Simulation summary

Formula	Space group	Case	Theory	Remark	Result	experiment
ZrVC	P2<sub>1</sub>/m, #11	-	HSE	-	calculated electronic band gap 0.00 eV	-
Ca2SiGe3O10	P-1	-	GGA-PBEsol	-	incompressibility 135 GPa	-
Ti<sub>2</sub>PtCuIn<sub>2</sub>	P-6m2, #187	-	GGA-PBEsol	-	enthalpy of formation -0.36 eV per atom	-
HfNbMo2N4	P3m1	-	r²SCAN	-	enthalpy of formation -0.86 eV per atom	-
WRu<sub>2</sub>Zn	Fm-3m, #225	at a pressure of 5 GPa	PET-OMat-S (machine-learned potential)	without LO-TO splitting	highest-frequency Γ mode without LO–TO splitting 244 1/cm	-
MgLa2Zn	Fm-3m	-	WC	-	enthalpy of formation -0.11 eV per atom	-
ZnPt<sub>2</sub>In	Pmm2, #25	at the lattice parameters of MgPt<sub>2</sub>In	HSE	-	density of electronic states g(E) within roughly 0.2 eV on either side of the Fermi level 0.246 states/eV per atom; average Fermi velocity 12.14 10⁵ m/s	-
Li<sub>2</sub>BaSe<sub>2</sub>	P-3m1, #164	at the lattice parameters of Li<sub>2</sub>SrSe<sub>2</sub>	PBEsol+D3(BJ)	-	calculated electronic band gap 2.19 eV	-
HfAu<sub>4</sub>Al	Cmmm, #65	-	PET-MAD-S 1.6 (machine-learned potential)	-	atomic volume 17.5 A^3/atom	-
CsAlH<sub>4</sub>	F-43m, #216	-	LDA	-	lowest zone-center optical phonon frequency (negative if imaginary) 120.2 1/cm; average high-frequency dielectric constant 2.941; orientationally averaged refractive index in the long-wavelength limit 1.715; linear birefringence (e-ray index minus o-ray index) 0.000	-
Cs2MoO2S2	C2/c	-	GGA-PBEsol	-	atomic volume 28.2 A^3/atom	-
Ti<sub>2</sub>Nb<sub>3</sub>	R-3m, #166	-	SevenNet-0 (machine-learned potential)	-	atomic volume 17.8 A^3/atom	-
Zr<sub>6</sub>GaSi	Pm-3, #200	-	SG4	-	atomic volume 19.8 A^3/atom	-
TlGaO<sub>2</sub>Cl<sub>2</sub>	C2/c, #15	-	SCAN+rVV10	doubtful	harmonic mean of the directional hole effective masses 1.871 m_0	-
Li<sub>2</sub>ZnSnS<sub>3</sub>Se	P1, #1	-	r²SCAN	-	harmonic mean of the directional hole effective masses 0.598 m_0	-
GaSe	Fm-3m	-	GGA-PBEsol	-	enthalpy of formation -0.42 eV per atom	GaSe (phase not stated): formation enthalpy = -158.99 kJ/mol (298 K)
Ca<sub>2</sub>MgBiAs	Cmc2<sub>1</sub>, #36	-	r²SCAN	-	calculated smallest valence-to-conduction band gap at the same k-point 1.238 eV	-
Cd<sub>3</sub>HgTl<sub>4</sub>Cl<sub>4</sub>	I-42m, #121	-	r2SCAN+SOC	doubtful: it includes the strain energy of another functional's geometry	enthalpy of formation -0.62 eV per atom	-
MgCdS<sub>2</sub>	I4<sub>1</sub>/amd, #141	-	BEEF-vdW	-	enthalpy of formation -1.03 eV per atom	-
AlHf<sub>4</sub>N<sub>4</sub>	I4/m, #87	at a pressure of 4 GPa	HSE	-	calculated electronic band gap 0.00 eV	-
MgZnS<sub>2</sub>	I-42d, #122	uniaxial strain ε = +3% along [110]	HSE	-	atomic volume 21.5 A^3/atom	-
Sc<sub>2</sub>AsTe	R-3m, #166	-	r2SCAN+SOC	-	atomic volume 22.9 A^3/atom	-
Nb<sub>2</sub>VAu<sub>9</sub>	P-3m1, #164	-	GGA-PBEsol	-	crystallographic density D<sub>x</sub> 16.16 g cm⁻³; mean NN distance 2.885 Å; lattice constant a 5.780 Å; unit-cell edge length c 7.138 Å; mean separation ⟨d⟩ between vanadium and its 12 closest neighbors 2.892 Å; mean separation ⟨d⟩ between niobium and its 12 closest neighbors 2.901 Å	-
TaSi<sub>3</sub>CGe<sub>3</sub>	Pmm2, #25	-	PET-MAD-S 1.6 (machine-learned potential)	-	lowest zone-center optical phonon frequency (negative if imaginary) 77.30 1/cm	-